Calculated properties

Q: What does LAK on r2SCAN geometries give for an O atom (bonded to 1 Ga and 2 Zn at 1.83 to 1.95 Å) in InGaZnO$_{4}$ in a low-density amorphous state at 5.24 g/cm³ (defect-free, melt-quenched sample 8) (remark: such values missed their lab check; a learned potential made the glass)?
A: The oxygen-17 quadrupolar coupling C_Q is 5.27 MHz.